Calculated properties

1. molybdenum (Mo) (space group Im-3m), Cl on one Mo site paired with F displaced from the center of a second, vacant Mo site, 108-atom host supercell: PBEsol on rescaled r2SCAN geometries (remark: the same calculation in r2SCAN missed its lab check on indium's pairs in Cu and Ag; may include binding to the vacancy beside F; the two sharing one site, which wasn't tried, may be lower; the interaction reaches far, so further shells and periodic images may matter) binding energy E<sub>b</sub> in the most energetically favorable arrangement identified (positive values indicate attraction) 1.551 eV